DFT results

According to DFT-PBEsol, a (100)-oriented InN5Sc4 surface [C2/m, no. 12] (t_film = 9.2 Å) has a γ_surf of 3.32 J/m2.
According to MACE-MPA-0 (machine-learned potential), the (11-20) surface of InAlPAs [P3m1] (8.1 Å film) has a γ_surf of 0.43 J/m2.
At the DFT-PBE level, the (11-20) surface of HfZrC2 [R-3m] (6.6 Å film) (remark: doubtful: it includes the strain energy of another functional's geometry) shows a γ_surf of 3.36 J/m2.
At the PET-OMat-S (machine-learned potential) level, a (10-10)-oriented AlNiY surface [P-62m, no. 189] (t_film = 18.1 Å) shows a γ_surf of 1.39 J/m2.
At the DFT-PBEsol level, a (110)-oriented Ge2HfSi2Ti surface [F222, no. 22] (t_film = 8.6 Å) shows a γ_surf of 2.15 J/m2.
According to PBEsol+D3(BJ), a (010)-oriented GeO6Te2 surface [P2_1/c, no. 14] (t_film = 6.9 Å) (remark: doubtful: it includes the strain energy of another functional's geometry) has a γ_surf of 0.70 J/m2.
At the DFT-PBE level, a (010)-oriented TaTiW2 surface [Cmm2, no. 35] (t_film = 9.2 Å) shows a γ_surf of 2.60 J/m2.
At the PET-OMat-S (machine-learned potential) level, a (001)-oriented In2Ni3Sb2 surface [C2/m, no. 12] (t_film = 5.0 Å) shows a γ_surf of 0.49 J/m2.
At the DFT (LDA) level, a (110)-oriented zinc-blende CTi surface (t_film = 5.0 Å) (remark: doubtful: it includes the strain energy of another functional's geometry) shows a γ_surf of 2.24 J/m2. Experiment gives CTi (Fm-3m) a mean surface energy of 1.19 J/m² (polycrystal).
At the WC level, a (010)-oriented GeO4Sn surface [Cmmm, no. 65] (t_film = 16.4 Å) (remark: doubtful: it includes the strain energy of another functional's geometry) shows a γ_surf of 1.12 J/m2.
According to rSCAN, the (11-20) surface of TlBiS2 [R-3m] (8.2 Å film) (remark: doubtful: it includes the strain energy of another functional's geometry) has a γ_surf of 0.26 J/m2.
According to revPBE, a (11-20)-oriented CoRh surface [P-6m2, no. 187] (t_film = 6.6 Å) (remark: doubtful: it includes the strain energy of another functional's geometry) has a γ_surf of 2.34 J/m2.
According to DFT-PBEsol, a (001)-oriented Ga2N5Sc3 surface [C2/m, no. 12] (t_film = 9.8 Å) has a γ_surf of 1.90 J/m2.
At the DFT-PBE level, a (110)-oriented Pb5S2Se3 surface [C2/m, no. 12] (t_film = 16.4 Å) shows a γ_surf of 0.31 J/m2.
According to DFT-PBE, a (001)-oriented AuBi2CuFe2 surface [P-4m2, no. 115] (t_film = 7.6 Å) has a γ_surf of 0.42 J/m2.
According to MACE-MPA-0 (machine-learned potential), the (001) surface of monoclinic GaAlO3 [C2/m] (22.2 Å film) has a γ_surf of 1.05 J/m2.
According to PW91, a (010)-oriented SiTi surface [Cmmm, no. 65] (t_film = 8.4 Å) (remark: doubtful: it includes the strain energy of another functional's geometry) has a γ_surf of 1.13 J/m2.
According to r2SCAN+rVV10, a (110)-oriented fcc Cu surface (t_film = 8.8 Å) has a γ_surf of 2.12 J/m2. Experimentally, Cu (Fm-3m) has a mean surface energy of 1.65 J/m² (solid-vapour).
At the DFT (LDA) level, a (10-10)-oriented Al3InN6Sc2 surface [P31m, no. 157] (t_film = 4.9 Å) (remark: doubtful: it includes the strain energy of another functional's geometry) shows a γ_surf of 1.86 J/m2.
At the PET-OMat-S (machine-learned potential) level, a (110)-oriented AlCoCu surface [F-43m, no. 216] (t_film = 7.7 Å) shows a γ_surf of 0.65 J/m2.
According to DFT-PBEsol, a (001)-oriented body-centered cubic Nb surface (t_film = 4.9 Å) has a γ_surf of 2.49 J/m2. In experiments on Nb (Im-3m), the mean surface energy is 2.1 J/m² (high temperature, near melting point).
According to PET-OMat-S (machine-learned potential), the (001) surface of IrCo4 [C2/m] (5.4 Å film) has a γ_surf of 2.71 J/m2.
According to DFT (LDA), the (110) surface of AgCd [Pm-3m] (11.7 Å film) (remark: doubtful: it includes the strain energy of another functional's geometry) has a γ_surf of 1.07 J/m2.
At the DFT (LDA) level, the (110) surface of Hf2Ta3 [C2/m] (8.8 Å film) shows a γ_surf of 2.61 J/m2.